DFT results

With GGA-PBE, we obtain for a freestanding sheet of HfSSe a lowest Γ-point phonon frequency excluding acoustic modes (imaginary reported as negative) of 99.25 1/cm. With PBE0@PBE, we obtain for zinc silicon nitride (ZnSiN2) (R3m) (-2.4% (0001) biaxial strain) a calculated bandgap of 3.0 eV. With GGA-PBEsol, we obtain for a freestanding sheet of TaMoS4 (constrained to the TaMoSe4 lattice) a WF of 6.1 eV. Calculations on a sheet of NbWVS6 with r²SCAN (remark: doubtful: it includes the strain energy of another functional's geometry) yield a heat of formation of -1.0 eV per atom. Calculations on Mg5Hg (P2/m) with GGA-PBE yield an electronic density of states near the Fermi level (within about 0.4 eV) of 0.344 states/eV per atom. Experimentally, InGaO3 (β-Ga2O3 type, C2/m) has a band gap of 3.3 eV (approximate). With PBE0@PBE, we obtain for InGaO3 (R32) a calculated minimum direct energy gap of 3.726 eV. With r²SCAN+D3(BJ)-ATM+SOC, we obtain for LiNbO3-type magnesium metastannate (at a pressure of 5 GPa) a volume per atom of 11 Å³/atom. With PET-OMat-S (machine-learned potential), we obtain for ordered InP0.5As0.5 (R3m) (remark: without LO-TO splitting) a highest-frequency Γ mode without LO–TO splitting of 304 1/cm. With GFN1-xTB (tight binding), we obtain for Si3C2 (Imm2) a volume per atom of 13 Å³/atom. With PBE+U, we obtain for GdPr3Co8P8 (P4/mmm) a lattice constant a of 3.850 angstrom and a lattice parameter c of 20.44 angstrom. Calculations on Pd2AuNiGe2 (P-6m2) (constrained to the Pd2CoNiGe2 lattice) with GGA-PBEsol yield a calculated bandgap of 0.0 eV. Calculations on BaCdN2C2S2Cl2 (Pm) (constrained to the BaPbN2C2S2Cl2 lattice) with GGA-PBEsol yield a hole conductivity effective mass (directional harmonic mean) of 3.091 m_0.